DFT results

RuAl(110) on Ta2O5(100) (B-type pentoxide structure)
functional: r²SCAN+rVV10
spacing: 1.69 Å